Simulation summary

2H-chromium disulfide (space group P6$_{3}$/mmc), +3.6% [11$\bar{2}$0]/[0001] shear strain / PET-MAD-S 1.6+D3(BJ) (machine-learned potential) / strain energy: 0.834 meV/atom / shear stress component: 0.404 GPa